Computed values

formula; space group; system; functional; energy relative to the unstrained cell [meV/atom]; uniaxial stress, positive in tension [GPa]
rhombohedral InAlPSb; R3m; +1% axial strain in the [11-20] direction; MACE-MPA-0+D3(BJ) (machine-learned potential); 0.588; 0.696